First-principles data

Formula & Symmetry & Functional & Minimum plasma energy over polarizations [eV] & Ratio of the second-largest to the largest principal plasma energy & Solar absorption efficiency of a flat surface [%] & Visible light transmittance of a film 10 nm thick [%] & −ε$_{1}$/ε$_{2}$ at 633 nm & R(633 nm) [%] \\
\hline
tetragonal Sn$_{3}$Li$_{8}$Na$_{4}$Sb & No. 139 & r2SCAN & 3.09 & 1 & 52 & 84 & 0.00 & 6 \\